{"compound": "AgPuO3", "space_group": "Pnma", "method": "r2SCAN shifted to the HSE06 gap", "static index of refraction (electronic only)": 2.62, "optical dielectric constant": 6.88, "index of refraction n for 589 nm light": 3.29, "long-wavelength birefringence": 0.021, "birefringence at a wavelength of 589 nm": 0.110, "direct absorption onset at α = 1 μm⁻¹ [eV]": 2.00}
{"compound": "PbThF6", "space_group": "P2/c", "method": "r2SCAN shifted to the HSE06 gap + SOC", "static index of refraction (electronic only)": 1.68, "optical dielectric constant": 2.81, "index of refraction n for 589 nm light": 1.70, "long-wavelength birefringence": 0.025, "birefringence at a wavelength of 589 nm": 0.027, "Abbe value": 51}
{"compound": "BaZnFe6O11", "space_group": "R-3m", "method": "r2SCAN+U shifted to the HSE06 gap", "static index of refraction (electronic only)": 2.19, "optical dielectric constant": 4.80, "index of refraction n for 589 nm light": 2.30, "long-wavelength birefringence": 0.034, "birefringence at a wavelength of 589 nm": 0.040, "Abbe value": 14}
{"compound": "CaAlAsO", "space_group": "P63mc", "method": "r2SCAN shifted to the HSE06 gap", "static index of refraction (electronic only)": 2.42, "optical dielectric constant": 5.83, "index of refraction n for 589 nm light": 2.56, "long-wavelength birefringence": 0.280, "birefringence at a wavelength of 589 nm": 0.363, "Abbe value": 13}